Relaxed structures from a DFT study of B on Si's site next to La on Hf's site in HfSiO4 (I41/amd)

They can include metastable forms and reference structures, such as a clean host or a free molecule. Learned potentials proposed many of the starting structures, and made any amorphous part.

A periodic cell (BHf29LaO120Si29, charge -2), relaxed in DD-r2SCAN (26.9% exact exchange):
180
Lattice="9.8282 3.2761 8.9057 3.2761 -9.8282 -8.9057 -3.2761 9.8282 -8.9057" pbc="T T T"
O 0 1.195 -15.916
Si 0.006 -0.006 -14.84
O 1.202 -3.3 -14.423
O 1.198 -0.028 -13.753
Si -0.09 3.266 -13.351
Hf 3.272 -0.022 -13.337
O 3.27 -2.091 -12.942
O 3.244 1.984 -12.746
O -0.034 2.06 -12.274
O -0.025 4.474 -12.281
Si 3.272 -3.289 -11.87
Si 3.262 3.277 -11.803
O -2.065 6.532 -11.454
O 2.054 -0.065 -11.425
O 4.491 -0.034 -11.442
O 2.066 -3.274 -10.804
O 4.48 -3.282 -10.808
O 4.481 3.277 -10.755
O 2.05 3.274 -10.74
Hf 6.57 3.283 -10.53
Si 3.275 -6.555 -10.393
Si 3.28 -0.012 -10.382
Hf -0.005 3.261 -10.377
O 6.564 -1.175 -9.97
O -0.01 1.189 -9.958
O 6.549 1.239 -10.019
O 0.004 5.33 -9.981
O 3.254 -7.769 -9.336
O 3.237 -5.336 -9.342
O 3.289 -1.213 -9.305
O 3.267 1.202 -9.32
O 3.274 5.351 -9.324
Hf 3.277 -3.279 -8.904
Si 6.551 0.048 -8.926
Hf 3.292 3.276 -8.889
Si -0.004 6.527 -8.906
O 1.21 -3.273 -8.487
O 5.344 -3.222 -8.505
O 1.207 3.259 -8.465
O 5.338 3.287 -8.475
O 7.771 3.281 -8.498
O 5.299 -6.541 -8.003
O 5.342 0.071 -7.859
O 7.765 0.077 -7.862
O 1.219 -0.018 -7.845
O -1.216 6.497 -7.847
O 1.208 6.504 -7.848
Hf 3.287 -6.559 -7.429
Si 6.547 -3.149 -7.432
Hf 3.273 0.001 -7.418
Si -0.003 3.249 -7.413
Si 6.56 3.298 -7.444
Hf 3.267 6.556 -7.429
O 3.273 -4.478 -7.014
O 3.287 -2.069 -6.994
O 3.275 2.07 -6.993
O 9.844 2.06 -6.998
O 3.276 4.489 -6.997
O 6.553 -1.918 -6.406
O 6.563 2.106 -6.35
O 6.551 4.496 -6.359
O -0.004 8.48 -6.397
O 6.531 -4.271 -6.309
O 0.001 2.049 -6.342
O -0.002 4.451 -6.343
Hf 6.519 6.551 -5.953
La 6.644 -6.548 -5.905
Si 3.28 -3.281 -5.933
Hf 6.553 0.063 -5.94
Si 3.279 3.281 -5.932
Hf -0.007 6.498 -5.928
O 4.319 -6.565 -5.558
O 2.077 -0.009 -5.523
O 4.488 0.013 -5.521
O 8.621 0.009 -5.521
O 2.058 6.55 -5.519
O 4.464 6.57 -5.532
O 8.509 6.55 -5.481
O 2.068 -3.294 -4.871
O 4.474 -3.258 -4.85
O 8.623 -3.266 -4.866
O 2.073 3.284 -4.866
O 4.488 3.285 -4.866
O 8.621 3.28 -4.873
O 2.07 9.821 -4.864
Si 3.278 0 -4.454
Si 3.265 6.581 -4.452
Hf 6.55 -3.249 -4.435
Si 9.825 -0.025 -4.449
Hf 0.003 3.252 -4.445
Hf 6.558 3.296 -4.447
O 6.55 -1.185 -4.041
O 0.063 1.206 -4.013
O 6.557 1.228 -4.026
O -0.002 5.323 -4.022
O 6.516 5.349 -4.028
O 6.514 7.768 -4.03
O 6.524 -5.258 -3.841
O 9.907 -5.41 -3.463
O 3.278 -1.206 -3.381
O 9.834 -1.234 -3.388
O 3.284 1.212 -3.396
O 9.819 1.186 -3.381
O 3.276 5.365 -3.399
O 3.276 7.788 -3.387
Hf 9.835 -3.366 -3.007
Hf 3.279 -3.283 -2.963
Si 0.032 -0.011 -2.963
Si 6.556 0.011 -2.967
Hf 3.29 3.289 -2.971
Hf 9.825 3.259 -2.957
Si 6.538 6.56 -2.968
Hf 3.279 9.925 -3.003
O 11.905 -3.296 -2.569
O 7.764 3.28 -2.562
O 5.35 9.845 -2.558
O 5.336 -3.215 -2.527
O 7.773 -3.237 -2.537
O 1.216 3.283 -2.544
O 5.36 3.282 -2.54
O 1.234 0 -1.892
O 5.35 0.007 -1.901
O 7.765 -0.015 -1.905
O 5.338 6.556 -1.896
O 7.752 6.568 -1.908
Si 6.559 -3.262 -1.48
Hf 3.284 0 -1.483
Hf 9.826 -0.03 -1.489
Si 6.571 3.278 -1.463
Hf 3.275 6.589 -1.495
Si 6.552 9.825 -1.486
O 9.831 -4.496 -1.102
O 3.265 -2.084 -1.059
O 9.848 -2.08 -1.07
O 9.804 2.049 -1.056
O 3.301 2.069 -1.108
O 3.298 4.507 -1.112
O 6.556 -2.063 -0.401
O 6.614 2.05 -0.431
O 6.615 4.504 -0.429
O 6.538 8.618 -0.419
O 6.572 11.031 -0.419
Si 9.834 -3.294 -0.02
Hf 6.556 0.016 0.002
Si 3.311 3.29 -0.048
Si 9.827 3.255 0.016
Hf 6.546 6.538 -0.002
O 2.074 -0.04 0.408
O 4.484 -0.043 0.411
O 8.624 -0.022 0.417
O 8.621 6.549 0.421
O 4.479 6.599 0.408
O 4.598 3.284 0.912
O 8.616 -3.292 1.043
O 11.033 -3.297 1.057
O 8.635 3.264 1.106
Si 3.274 -0.119 1.48
Si 9.83 -0.006 1.483
Hf 6.548 9.826 1.48
Hf 6.599 3.277 1.613
O 6.541 -1.215 1.911
O 6.563 1.187 1.889
O 6.561 5.366 1.889
O 6.537 7.767 1.905
O 9.825 -1.215 2.545
O 3.264 1.004 2.602
O 9.834 1.193 2.557
Si 6.549 -0.001 2.971
Hf 9.798 3.261 3.007
Si 6.55 6.555 2.968
O 5.627 3.279 3.478
O 7.84 3.272 3.517
O 7.767 -0.004 4.024
O 7.768 6.556 4.021
B 6.682 3.276 4.449
Hf 9.828 -0.004 4.453
O 9.894 2.049 4.891
O 6.626 2.139 5.441
O 8.663 3.26 7.012
Hf 9.825 3.274 8.902

A periodic cell (BHf29LaO120Si29), relaxed in r2SCAN:
180
Lattice="9.8719 3.2906 8.956 3.2906 -9.8719 -8.956 -3.2906 9.8719 -8.956" pbc="T T T"
O 0.009 1.204 -16.011
Si 0.014 -0.004 -14.928
O 1.215 -3.316 -14.505
O 1.215 -0.018 -13.832
Hf 3.292 -0.031 -13.418
Si -0.067 3.283 -13.429
O 3.29 -2.097 -13.019
O 3.327 2.002 -12.829
O -0.021 4.5 -12.353
O -0.019 2.071 -12.343
Si 3.285 -3.301 -11.936
Hf 0.012 -0.009 -11.945
Si 3.296 3.288 -11.852
O 4.52 -0.051 -11.506
O 2.071 -0.048 -11.497
O -2.084 6.592 -11.533
O 2.072 -3.285 -10.861
O 4.501 -3.297 -10.866
O 2.057 3.287 -10.808
O 4.498 3.289 -10.767
Si 3.278 -6.59 -10.451
Si 3.299 -0.014 -10.441
Hf -0.009 3.283 -10.443
Hf 6.568 3.299 -10.402
O 6.605 -1.201 -10.029
O -0.013 1.204 -10.01
O 6.587 1.222 -10.032
O -0.006 5.353 -10.041
O 3.262 -7.807 -9.383
O 3.261 -5.363 -9.391
O 3.303 -1.22 -9.355
O 3.294 1.205 -9.367
O 3.291 5.373 -9.364
Hf 3.29 -3.298 -8.953
Si 6.602 0.014 -8.957
Si -0.005 6.558 -8.958
Si 0.014 -0.01 -8.941
Hf 3.282 3.293 -8.927
O 5.366 -3.245 -8.551
O 1.213 -3.28 -8.533
O 1.202 3.276 -8.518
O 5.363 3.298 -8.498
O 7.801 3.296 -8.521
O 5.329 -6.579 -8.013
O 1.237 -0.01 -7.871
O 5.383 0.038 -7.888
O 7.815 0.041 -7.883
O -1.222 6.528 -7.888
O 1.213 6.535 -7.888
Hf 3.295 -6.585 -7.465
Si 6.577 -3.182 -7.47
Hf 3.336 -0.004 -7.48
Si -0.018 3.264 -7.46
Hf 3.279 6.59 -7.457
Si 6.588 3.311 -7.449
O 3.287 -4.499 -7.053
O 3.3 -2.07 -7.034
O 3.28 2.07 -7.037
O 9.897 2.068 -7.043
O 3.278 4.509 -7.038
O 6.588 -1.954 -6.421
O -0.018 2.04 -6.391
O 6.592 2.102 -6.372
O -0.021 4.464 -6.372
O 6.579 4.525 -6.379
O -0.003 8.53 -6.428
O 6.568 -4.323 -6.345
Si 3.292 -3.292 -5.967
Hf 0.116 -0.009 -5.963
Hf 6.601 0.044 -5.961
Si 3.281 3.291 -5.969
Hf -0.005 6.532 -5.967
Hf 6.555 6.595 -5.975
La 6.683 -6.584 -5.934
O 4.384 -6.591 -5.585
O 2.097 -0.01 -5.553
O 4.517 0.009 -5.56
O 2.065 6.583 -5.555
O 4.487 6.603 -5.559
O 8.666 0.007 -5.547
O 8.574 6.582 -5.523
O 2.067 -3.287 -4.9
O 4.496 -3.284 -4.877
O 8.658 -3.326 -4.89
O 2.061 3.277 -4.898
O 4.498 3.297 -4.9
O 8.665 3.295 -4.909
O 2.081 9.913 -4.891
Hf 6.575 -3.265 -4.459
Si 3.322 -0.004 -4.474
Si 9.877 -0.017 -4.47
Hf -0.018 3.283 -4.472
Hf 6.586 3.309 -4.494
Si 3.278 6.605 -4.479
O 6.583 -1.198 -4.063
O -0.05 1.187 -4.092
O 6.552 5.374 -4.056
O 6.543 7.809 -4.055
O 6.587 1.232 -4.049
O -0.01 5.346 -4.046
O 6.62 -5.299 -3.873
O 3.297 -1.217 -3.403
O 9.879 -1.237 -3.404
O 3.296 1.217 -3.42
O 9.872 1.199 -3.393
O 3.279 5.382 -3.418
O 3.287 7.822 -3.406
O 9.863 -5.43 -3.342
Hf 3.291 -3.301 -2.98
Hf 9.862 -3.323 -2.988
Si 6.586 0.009 -2.983
Hf 3.283 3.3 -3.005
Si 6.565 6.589 -2.987
Hf 3.288 9.915 -2.99
O 11.939 -3.311 -2.58
O 1.201 3.269 -2.576
O 5.367 3.297 -2.59
O 7.81 3.298 -2.617
O 5.365 9.893 -2.573
O 5.358 -3.252 -2.547
O 7.805 -3.238 -2.544
O 1.214 0.001 -1.939
O 5.369 0.006 -1.911
O 7.799 -0.015 -1.908
O 5.357 6.583 -1.906
O 7.784 6.601 -1.918
Si 6.601 3.294 -1.554
Si 6.581 -3.284 -1.482
Hf 3.288 -0.008 -1.501
Hf 9.873 -0.011 -1.492
Hf 3.282 6.599 -1.501
Si 6.579 9.881 -1.494
O 9.867 -4.494 -1.061
O 3.279 -2.091 -1.071
O 9.885 -2.069 -1.073
O 3.299 2.069 -1.125
O 9.849 2.068 -1.055
O 3.294 4.517 -1.126
O 6.649 2.077 -0.479
O 6.647 4.51 -0.477
O 6.573 -2.074 -0.396
O 6.572 8.662 -0.422
O 6.592 11.089 -0.415
Si 3.291 3.293 -0.063
Si 9.872 -3.276 0.007
Hf 0.003 -0.001 0.001
Hf 6.58 -0.016 -0.009
Hf 6.57 6.602 -0.014
O 2.08 -0.038 0.394
O 4.504 -0.031 0.404
O 8.653 -0.005 0.419
O 4.501 6.607 0.409
O 8.643 6.572 0.417
O 4.601 3.292 0.905
O 8.648 -3.273 1.075
O 11.081 -3.279 1.085
O 8.691 3.284 1.142
Hf 6.619 3.294 1.318
Si 3.288 -0.113 1.48
Si 9.867 0.007 1.491
Hf 6.588 9.866 1.501
O 6.568 -1.19 1.919
O 6.586 1.243 1.868
O 6.58 5.343 1.868
O 6.566 7.775 1.913
O 9.858 -1.197 2.576
O 3.283 1.027 2.607
O 9.866 1.231 2.562
Si 6.577 0.045 2.976
Si 6.571 6.542 2.974
O 5.993 3.294 3.441
O 7.509 3.3 3.616
O 7.792 0.054 4.053
O 7.786 6.532 4.051
Hf 9.864 -0.008 4.478
O 9.829 2.091 4.864
B 6.67 3.296 4.853
O 6.573 2.149 5.609
Si 9.848 3.285 5.974
O 8.658 3.281 7.065

A periodic cell (BHf29LaO120Si29, charge -1, net moment 1 μB), relaxed in r2SCAN:
180
Lattice="9.8719 3.2906 8.956 3.2906 -9.8719 -8.956 -3.2906 9.8719 -8.956" pbc="T T T"
O 0.007 1.203 -16.009
Si 0.013 -0.006 -14.926
O 1.213 -3.316 -14.507
O 1.212 -0.024 -13.831
Hf 3.292 -0.026 -13.415
Si -0.07 3.281 -13.428
O 3.288 -2.096 -13.018
O 3.295 1.998 -12.826
O -0.017 4.497 -12.351
O -0.022 2.067 -12.342
Si 3.287 -3.301 -11.937
Hf 0.005 -0.015 -11.937
Si 3.286 3.29 -11.861
O 2.064 -0.055 -11.494
O 4.516 -0.042 -11.507
O -2.074 6.57 -11.524
O 2.074 -3.287 -10.862
O 4.502 -3.294 -10.867
O 2.057 3.288 -10.805
O 4.499 3.29 -10.791
Si 3.285 -6.586 -10.451
Hf 6.586 3.298 -10.51
Si 3.295 -0.012 -10.44
Hf -0.005 3.279 -10.438
O 6.582 1.235 -10.057
O 6.6 -1.19 -10.028
O -0.019 1.199 -10.01
O 0.001 5.352 -10.04
O 3.272 -7.805 -9.384
O 3.259 -5.36 -9.39
O 3.298 -1.219 -9.354
O 3.282 1.206 -9.367
O 3.292 5.374 -9.37
Hf 3.292 -3.295 -8.953
Si 6.589 0.033 -8.967
Si -0.003 6.558 -8.956
Hf 3.298 3.293 -8.934
O 5.368 -3.24 -8.554
O 1.217 -3.283 -8.535
O 1.21 3.275 -8.517
O 5.364 3.3 -8.518
O 7.807 3.296 -8.542
O 5.33 -6.573 -8.021
O 1.215 -0.014 -7.871
O 5.369 0.056 -7.896
O 7.806 0.06 -7.894
O -1.222 6.527 -7.888
O 1.216 6.536 -7.889
Hf 3.3 -6.587 -7.465
Si 6.578 -3.173 -7.473
Hf 3.305 -0.001 -7.468
Si -0.008 3.264 -7.457
Si 6.591 3.312 -7.475
Hf 3.283 6.59 -7.463
O 3.291 -4.5 -7.054
O 3.3 -2.073 -7.035
O 3.285 2.075 -7.037
O 9.893 2.067 -7.041
O 3.287 4.512 -7.04
O 6.587 -1.94 -6.431
O -0.007 2.049 -6.382
O 6.594 2.109 -6.383
O -0.009 4.47 -6.375
O 6.583 4.521 -6.39
O 0.001 8.525 -6.428
O 6.564 -4.31 -6.346
Si 3.295 -3.294 -5.966
Hf 6.589 0.054 -5.969
Si 3.289 3.296 -5.97
Hf -0.004 6.531 -5.964
Hf 6.556 6.587 -5.982
La 6.698 -6.579 -5.932
Hf 0.03 -0.012 -5.943
O 4.374 -6.593 -5.587
O 2.086 -0.009 -5.557
O 4.51 0.011 -5.558
O 8.661 0.006 -5.552
O 2.068 6.584 -5.555
O 4.49 6.604 -5.563
O 8.569 6.58 -5.521
O 2.074 -3.301 -4.897
O 4.499 -3.277 -4.877
O 8.66 -3.308 -4.896
O 2.073 3.293 -4.896
O 4.506 3.3 -4.899
O 8.663 3.294 -4.903
O 2.081 9.893 -4.894
Hf 6.58 -3.263 -4.461
Si 3.301 -0.001 -4.478
Si 9.873 -0.024 -4.472
Hf -0.005 3.276 -4.47
Hf 6.588 3.309 -4.489
Si 3.282 6.613 -4.479
O 6.582 -1.195 -4.065
O 0.046 1.207 -4.052
O 6.586 1.234 -4.052
O 6.553 5.371 -4.057
O 6.549 7.805 -4.056
O -0.004 5.347 -4.047
O 6.59 -5.29 -3.87
O 9.904 -5.436 -3.419
O 3.294 -1.214 -3.4
O 9.878 -1.244 -3.405
O 3.296 1.219 -3.418
O 9.868 1.194 -3.396
O 3.288 5.389 -3.419
O 3.291 7.829 -3.406
Hf 9.872 -3.365 -3.009
Hf 3.294 -3.299 -2.98
Si 0.021 -0.008 -2.976
Si 6.587 0.011 -2.986
Hf 3.293 3.304 -3.002
Si 6.568 6.588 -2.987
Hf 3.292 9.956 -3.007
O 11.95 -3.311 -2.583
O 7.809 -3.244 -2.551
O 1.215 3.291 -2.567
O 5.373 3.297 -2.577
O 7.804 3.295 -2.599
O 5.37 9.892 -2.575
O 5.36 -3.241 -2.546
O 1.236 0 -1.907
O 5.373 0.008 -1.911
O 7.801 -0.012 -1.912
O 5.361 6.584 -1.907
O 7.788 6.596 -1.917
Si 6.587 -3.28 -1.487
Hf 3.297 -0.004 -1.494
Hf 9.873 -0.025 -1.496
Si 6.598 3.294 -1.519
Hf 3.287 6.615 -1.506
Si 6.581 9.875 -1.494
O 9.872 -4.506 -1.089
O 3.283 -2.09 -1.068
O 9.89 -2.079 -1.075
O 3.305 2.074 -1.123
O 9.841 2.062 -1.057
O 3.3 4.526 -1.125
O 6.639 2.071 -0.454
O 6.64 4.514 -0.453
O 6.582 -2.071 -0.4
O 6.568 8.658 -0.42
O 6.598 11.084 -0.416
Si 3.299 3.302 -0.063
Si 9.877 -3.294 -0.008
Hf 0.002 -0.002 -0.001
Hf 6.587 -0.002 -0.004
Si 9.867 3.274 0.018
Hf 6.575 6.588 -0.009
O 2.084 -0.038 0.405
O 4.509 -0.032 0.41
O 8.659 -0.014 0.418
O 4.504 6.614 0.409
O 8.652 6.576 0.419
O 4.606 3.297 0.903
O 8.653 -3.29 1.062
O 11.086 -3.297 1.074
O 8.662 3.281 1.13
Hf 6.6 3.293 1.43
Si 3.292 -0.114 1.486
Si 9.873 0 1.492
Hf 6.582 9.867 1.495
O 6.572 -1.2 1.918
O 6.6 1.224 1.879
O 6.596 5.36 1.878
O 6.568 7.784 1.913
O 9.867 -1.211 2.568
O 3.283 1.023 2.613
O 9.873 1.215 2.569
Si 6.582 0.029 2.981
Si 6.579 6.556 2.978
O 5.822 3.293 3.454
O 7.866 3.291 3.694
O 7.802 0.03 4.05
O 7.799 6.553 4.047
Hf 9.872 -0.006 4.479
B 6.721 3.293 4.629
O 9.921 2.068 4.903
O 6.611 2.153 5.535
O 8.687 3.279 7.054

A periodic cell (BHf29LaO120Si29, charge -2), relaxed in r2SCAN:
180
Lattice="9.8719 3.2906 8.956 3.2906 -9.8719 -8.956 -3.2906 9.8719 -8.956" pbc="T T T"
O 0 1.203 -16.008
Si 0.007 -0.005 -14.924
O 1.21 -3.314 -14.507
O 1.205 -0.029 -13.829
Hf 3.286 -0.021 -13.412
Si -0.09 3.281 -13.427
O 3.285 -2.097 -13.017
O 3.259 1.991 -12.821
O -0.032 2.067 -12.341
O -0.023 4.496 -12.349
Si 3.286 -3.302 -11.938
Si 3.276 3.292 -11.87
O 2.061 -0.065 -11.491
O 4.514 -0.034 -11.509
O -2.072 6.561 -11.521
O 2.073 -3.287 -10.864
O 4.502 -3.295 -10.867
O 2.057 3.289 -10.8
O 4.503 3.291 -10.816
Hf 6.599 3.297 -10.587
Si 3.289 -6.584 -10.452
Si 3.294 -0.012 -10.44
Hf -0.005 3.276 -10.436
O 6.578 1.246 -10.077
O 6.594 -1.183 -10.028
O -0.012 1.197 -10.016
O 0.004 5.352 -10.039
O 3.269 -7.806 -9.388
O 3.252 -5.357 -9.393
O 3.304 -1.221 -9.356
O 3.282 1.21 -9.371
O 3.289 5.372 -9.375
Hf 3.291 -3.293 -8.955
Si 6.58 0.048 -8.976
Si -0.004 6.556 -8.956
Hf 3.307 3.29 -8.939
O 5.366 -3.239 -8.555
O 1.217 -3.286 -8.537
O 1.215 3.274 -8.515
O 5.359 3.301 -8.525
O 7.808 3.295 -8.548
O 5.32 -6.571 -8.046
O 1.227 -0.018 -7.889
O 5.363 0.072 -7.902
O 7.801 0.078 -7.905
O -1.224 6.525 -7.889
O 1.216 6.532 -7.89
Hf 3.303 -6.588 -7.471
Si 6.576 -3.163 -7.474
Hf 3.287 0.001 -7.459
Si -0.003 3.263 -7.455
Si 6.589 3.312 -7.486
Hf 3.282 6.584 -7.47
O 3.287 -4.5 -7.055
O 3.302 -2.076 -7.036
O 3.289 2.078 -7.035
O 9.888 2.068 -7.04
O 3.291 4.511 -7.038
O 6.583 -1.924 -6.443
O 0.001 2.056 -6.376
O 6.592 2.113 -6.385
O -0.002 4.473 -6.377
O 6.58 4.518 -6.393
O -0.003 8.515 -6.433
O 6.559 -4.292 -6.343
Si 3.294 -3.295 -5.967
Hf 6.582 0.063 -5.973
Si 3.293 3.296 -5.966
Hf -0.007 6.527 -5.961
Hf 6.548 6.58 -5.986
La 6.675 -6.577 -5.939
O 4.341 -6.594 -5.592
O 2.083 -0.009 -5.556
O 4.51 0.013 -5.553
O 8.657 0.009 -5.554
O 2.065 6.578 -5.552
O 4.486 6.599 -5.565
O 8.544 6.579 -5.512
O 2.075 -3.309 -4.897
O 4.496 -3.272 -4.876
O 8.659 -3.281 -4.892
O 2.08 3.298 -4.891
O 4.51 3.299 -4.892
O 8.657 3.295 -4.899
O 2.077 9.865 -4.889
Hf 6.579 -3.265 -4.46
Si 3.292 0 -4.48
Si 9.868 -0.025 -4.474
Hf 0.003 3.268 -4.47
Hf 6.587 3.31 -4.472
Si 3.28 6.61 -4.477
O 6.579 -1.194 -4.066
O 6.545 5.37 -4.053
O 6.543 7.805 -4.054
O 0.063 1.214 -4.038
O 6.586 1.235 -4.05
O -0.003 5.346 -4.047
O 6.553 -5.279 -3.865
O 9.949 -5.433 -3.481
O 3.292 -1.213 -3.398
O 9.878 -1.242 -3.405
O 3.298 1.219 -3.413
O 9.862 1.194 -3.399
O 3.291 5.387 -3.416
O 3.291 7.825 -3.404
Hf 9.879 -3.382 -3.024
Hf 3.294 -3.297 -2.979
Si 0.032 -0.01 -2.98
Si 6.585 0.01 -2.984
Hf 3.304 3.304 -2.988
Hf 9.868 3.273 -2.974
Si 6.567 6.589 -2.985
Hf 3.294 9.971 -3.02
O 7.81 -3.252 -2.553
O 11.956 -3.31 -2.586
O 1.224 3.297 -2.56
O 5.381 3.296 -2.556
O 7.8 3.294 -2.578
O 5.371 9.889 -2.575
O 5.357 -3.23 -2.542
O 1.241 0 -1.9
O 5.372 0.006 -1.91
O 7.801 -0.016 -1.914
O 5.36 6.585 -1.904
O 7.789 6.598 -1.918
Si 6.588 -3.277 -1.488
Hf 3.299 0 -1.491
Hf 9.87 -0.031 -1.498
Si 6.6 3.292 -1.472
Hf 3.29 6.618 -1.504
Si 6.581 9.868 -1.495
O 9.875 -4.518 -1.111
O 3.279 -2.091 -1.066
O 9.892 -2.087 -1.077
O 3.316 2.076 -1.116
O 9.846 2.057 -1.064
O 3.313 4.529 -1.12
O 6.585 -2.071 -0.401
O 6.643 2.057 -0.433
O 6.644 4.526 -0.431
O 6.566 8.655 -0.42
O 6.602 11.083 -0.419
Si 9.879 -3.309 -0.019
Hf 6.585 0.016 0.002
Si 3.325 3.304 -0.048
Si 9.869 3.27 0.016
Hf 6.575 6.567 -0.003
O 2.081 -0.038 0.409
O 4.506 -0.042 0.412
O 8.66 -0.022 0.417
O 4.501 6.625 0.409
O 8.657 6.579 0.421
O 4.62 3.298 0.919
O 8.653 -3.307 1.051
O 11.085 -3.312 1.066
O 8.67 3.278 1.114
Si 3.289 -0.119 1.488
Si 9.874 -0.006 1.492
Hf 6.577 9.87 1.488
Hf 6.626 3.292 1.621
O 6.57 -1.223 1.92
O 6.592 1.194 1.899
O 6.591 5.387 1.898
O 6.566 7.804 1.914
O 9.868 -1.223 2.561
O 3.277 1.01 2.619
O 9.878 1.201 2.574
Si 6.579 -0.001 2.988
Hf 9.84 3.276 3.024
Si 6.579 6.584 2.985
O 5.652 3.294 3.497
O 7.877 3.286 3.538
O 7.804 -0.002 4.049
O 7.805 6.584 4.046
Hf 9.872 -0.004 4.478
B 6.712 3.29 4.474
O 9.937 2.057 4.917
O 6.654 2.147 5.473
O 8.699 3.275 7.052
Hf 9.868 3.289 8.953
